Simulation summary

r²SCAN gives interstitially incorporated Li in amorphous Ru$_{50}$Zr$_{50}$ (inserted into the largest voids, then relaxed, average over sites) (remark: not checked against measurements; a learned potential made the glass) a heat of solution relative to bulk Li of 0.53 eV and an insertion energy at the transition state of the easiest hop, with respect to bulk Li of 1.41 eV.
rev-vdW-DF2 predicts that RhCl(PF₃)₂* → Rh(PF₃)₂* + Cl* on Rh(211) already carrying 7.9 × 10¹⁴ O adatoms/cm² (1.78 nm² cell) (remark: this method missed its lab check on clean surfaces' barriers; the surface itself rearranges; the layer rearranges into a higher form than its reference, and a lower one may exist; it may split as it lands; the barrier may be far too high, as the path may not begin at the reactant's lowest pose; the saddle has no imaginary mode on a rigid slab) has an E$_a$ from the adsorbed reactant of 0.63 eV.
harmonic transition-state theory on RPBE//rev-vdW-DF2 predicts that the reaction Hf(N(CH3)2)2(NH2)(Cp)* → Hf(HN(CH3)2)(N(CH3)2)Cp(NH)* on Hf/N-terminated HfN(100) (remark: a much lower path may exist) has a log10(k$_1$/s⁻¹), forward step, T = 200 °C of -1.1, a log10(k$_1$/s⁻¹), forward step, T = 300 °C of 1.5, a log10(k$_1$/s⁻¹), forward step, T = 400 °C of 3.3 and a base-10 logarithm of the reverse reaction rate constant in s⁻¹ at 300 °C of 5.8.
r2SCAN+rVV10 gives a gain peak (mostly the O-H stretch of OH bonded to Ga and In) in the infrared difference spectrum (after less before, reacting groups only, field normal to the surface, 20 cm-1 line width) of the step O-H* + O-HfCl3* → (O)2HfCl2* + HCl (earlier: HfCl4 binds at O-H and loses Cl as HCl) on a-InGaZnO$_4$ with 6.9 surface OH sites per nm² (1.2 nm² per periodic cell) (remark: not checked against measurements; one small patch, and a learned potential made the glass; the product may have lower forms) an increase in infrared intensity per cell (equivalent single line of the same height) of 22 km/mol.
HSE06 on r2SCAN geometries predicts that an O atom (bonded to 1 In and 2 Ga; 2.32 Å from the defect) at interstitial H (charge -1; as H on metal; nearest metals In at 1.8 Å, In at 2.3 Å, Ga at 2.4 Å, Ga at 2.6 Å and Ga at 2.9 Å) in amorphous InGaO_x (In/Ga = 3/1) (remark: such values missed their lab check; a learned potential made the glass; it may ionize in a larger cell; usually not the lowest form at this charge) has a ¹⁷O quadrupole coupling C_Q (eQV_zz/h) of 5.92 MHz.
PBEsol gives perovskite (CaTiO$_3$)_8 containing 2 Ca-site Bi and 2 Ti-site Sc (one quasirandom arrangement, vanishing stress tensor, sp. gr. P1) (remark: not checked against measurements) an ω$_{min}$ of the optical phonons at Γ (40-atom cell, nonanalytic term excluded) of 67 cm-1 and a frequency of the hardest optical Γ mode in the 40-atom cell with no LO-TO correction of 771 cm-1.
vdW-DF2 gives acetylacetone (enol) adsorbed on Cu(100), with half a layer of Cl in fourfold hollows (c(2×2)) (molecular adsorbate, areal density 0.99 nm⁻²) (remark: not checked against measurements) an E$_{ad}$ (negative values indicate attraction to the surface) of -0.44 eV.
r²SCAN gives an In atom (with a share of the trapped electrons; neighbours O at 2.14, 2.19, 2.25 and 2.58 Å; H at 2.10 Å; nearest metal Ga at 2.63 Å; 1.72 Å from the defect) at an O vacancy holding one H (charge -1; as H on metal; the missing O was bonded to 1 In and 2 Ga; nearest metals In at 1.7 Å, Ga at 1.9 Å, Ga at 1.9 Å, Ga at 3.2 Å and Ga at 3.6 Å) in amorphous mixed oxide of indium, gallium and zinc in the atomic proportions 1:4:1 (remark: not checked against measurements; a learned potential made the glass; metals trap two of the electrons, and in HSE06 such forms are almost never as stable as charge +1; without the cell's charged background, about 0.2 eV higher per unit of positive charge; with the core hole its sign may differ) an In 1s XPS binding energy shift (initial-state approximation) referenced to the mean of all In sites in the defect-free film of 0.27 eV and an In 1s binding energy shift without final-state effects, relative to the same atom in the absence of the defect of 0.22 eV.
r2SCAN ΔSCF on r2SCAN+rVV10 geometries gives a surface Ti atom (bonded to H and 5 N; 0.1 Å below the adsorbate-free surface's top heavy atom) beside intact adsorbed AlHMe2 on bare TiN(100) (coverage 0.86 per nm²) (remark: its lab check passed, but had no case like this; its calibration, in a metal, may not carry over) a Ti 2p3/2 BE (vs. E$_F$, one-point calibration to experiment) of 454.74 eV.
r²SCAN gives an oxygen-on-antimony substitution in cubic ordered AlSb$_{0.125}$As$_{0.875}$ [F$\bar{4}$3m, No. 216] (ordered phase of the alloy) (remark: this charge state isn't settled) a net atomic charge of O from Bader analysis, defect charge state +1 of -1.78 e and a net atomic charge of O from Bader analysis, defect charge state -1 of -1.82 e.
r2SCAN+rVV10 predicts that the band of the skeletal bend at CH bonded to two C and Hf (the lower in wavenumber of 2 such; 4 modes per cell) at the reacting site after the step O-H* + HfCp2Cl2 → O-Hf(C5H5)2Cl* + HCl on OH-terminated α-cristobalite SiO$_2$(101) with 4.9 single Si-OH groups per nm² (1.6 nm² per periodic cell) (remark: such values missed their lab check in r2SCAN+rVV10; the product may have lower forms) has an intensity-weighted harmonic frequency ΣI_iω_i/ΣI_i of 629 cm-1 and a harmonic frequency with H replaced by D of 557 cm-1.
TASK gives interstitial Ga near the interface of amorphous Al2O3 on amorphous InGa3Zn2O8 (2.3 Å into the amorphous InGa3Zn2O8 from interface 1, bonded to 4 O at charge +3) (remark: one site in one model; shallow levels aren't counted; includes a wider rearrangement of the stack) an equilibrium charge state over the entire bandgap of amorphous InGa$_3$Zn$_2$O$_8$ of 3 e.